First-principles data

r²SCAN gives Ga2Ru (Fddd) (+1% biaxial strain in the (100) plane) a distance from Ru to its farthest first-shell neighbor of 2.737 Å and an out-of-plane strain ε_⊥ for the (100) orientation of -0.648 %.

SOGGA gives Ni3CoFe6 (Amm2) a volume of 10.7 A^3/atom.